## gaseous YCp2(SH), name: bis(cyclopentadienyl)(sulfanyl)yttrium
ωB97X-D3(BJ) results
Hirshfeld charge on the Y atom: 0.56 e
Hirshfeld charge on each cyclopentadienyl ligand: -0.11 e
Hirshfeld charge on the sulfanyl ligand: -0.33 e